Calculated properties

m-HfO2, S–Nb complex (S_{O}–Nb_{Hf}), Q = -1, S = 1, O site, CN 3, avg. d(O–Hf) = 2.08 Å, ~C1; HSE06; total hafnium spin population 0.12 electrons; total niobium spin population 1.44 electrons; total oxygen spin population 0.39 electrons; total sulfur spin population 0.05 electrons
HfO4Zr [Pc, monoclinic], Y–W complex (Y_{Hf}–W_{Hf}), polar orthorhombic phase, Hf/Zr in alternating (001) planes, q = -1, S = 1, approx. C1 symmetry; HSE06; total hafnium spin population 0.02 electrons; total oxygen spin population 0.41 electrons; total tungsten spin population 1.52 electrons; total yttrium spin population 0.00 electrons; total zirconium spin population 0.05 electrons
hafnon (HfO4Si), Sc substitutional on Hf (Sc_{Hf}), q = +1, S = 1, approximate C1 symmetry; HSE06 (remark: a lower, rearranged state exists); total hafnium spin population -0.03 electrons; total oxygen spin population 2.06 electrons; total scandium spin population -0.01 electrons; total silicon spin population -0.03 electrons